Task: estimate the r²SCAN result for Y2Ni4PdGa3 (P-4m2).
Answer: electric field gradient (EFG) V_zz at yttrium nuclei 3.01 ×10²¹ V/m², electric field gradient asymmetry η at the yttrium nucleus 0.38, electric field gradient (EFG) V_zz at palladium nuclei -2.29 ×10²¹ V/m², electric field gradient asymmetry η at the palladium nucleus 0.00, modulus of the palladium nuclear quadrupole coupling e²Qq/h 36.6 MHz and Pd NQR frequency ν_NQR (highest line) 11.0 MHz